{"compound": "Rh6Cu3SnSi2", "space_group": "Immm", "method": "DFT-r2SCAN", "average distance from Sn to its 8 nearest neighbors [Å]": 2.664}